Calculations on polar Pca2₁ HfO2 containing Ca on 6.25% of cation sites together with compensating O-site vacancies on 3.12% of O sites (lattice-matched to the polar phase's (001) plane under +2% biaxial strain, own minimum-energy orientation, cation disorder from a single Hf30Ca2O62 SQS) with HSE06 on r²SCAN+rVV10 geometries (remark: not checked against measurements) yield a calculated electronic band gap (counting any defect levels) of 5.18 eV.

With r²SCAN ΔSCF on r²SCAN+rVV10 geometries, we obtain for a C atom (in C2H6Ga; bonded to 3 H and Ga; one of 2 alike) of the adsorbed product of the step O-H* + GaMe3 → O-GaMe2* + CH4 on hydroxylated (-111) surface of monoclinic HfO2 (2.3 terminal OH/nm², 2.3 bridging OH/nm², 2.3 H2O/nm²) (areal coverage of 0.76 per square nanometer) (remark: its lab check passed, but had no case like this; the product may have lower forms) a C 1s core ionization energy (relative to the vacuum level of the surface with no adsorbate, calibrated using one experimental peak) of 288.63 eV.